DFT results

crystal & space group & case & method & result \\
\hline
Pt2Ge3 & P63/mmc, No. 194 & in the Pt2Si3 lattice & r2SCAN & D(E) averaged from about 0.2 eV below to about 0.2 eV above EF 0.305 states/eV per atom \\
Cd3ZnS3Te & P3m1, No. 156 & under an applied pressure of 1 GPa & r2SCAN & volume 26 A^3/atom \\
Y2ScInN4 & Pmmm, No. 47 & - & PET-MAD-S 1.6 (machine-learned potential) & isotropic shear modulus μ (Hill approximation) 117.2 GPa; Young's modulus (Voigt–Reuss–Hill average) 286.2 GPa; ν (Hill average) 0.221; polycrystalline longitudinal elastic wave velocity vl 7.334 km s⁻¹; polycrystalline shear wave velocity 4.388 km s⁻¹; Debye temperature from elastic constants 608.3 K \\
BiOF & R-3m & on the lattice of HoOF & PBEsol & mean NN distance 2.275 Å; mean distance between the bismuth site and the 8 closest atoms 2.329 Å \\